crystal, space group, theory, E_form [eV atom⁻¹]
Sr3Ca3Zn2, Pmm2, r²SCAN, -0.09